Simulation summary

According to r2SCAN+rVV10, the etch step (*O)3SiF + H2O(g) → (*O)2SiF(OH) + *OH (H2O breaking the Si-O back bond; biaxially strained by -4%) on α-cristobalite SiO2(101) with 4.9 single silanols per nm² (1.50 nm² cell) (remark: charges from the smooth valence density) has a net charge of the gas-derived atoms at the transition state from Bader analysis of -0.06 e and a combined Bader charge of the atoms originally in the gas phase, with the products still adsorbed of -0.11 e.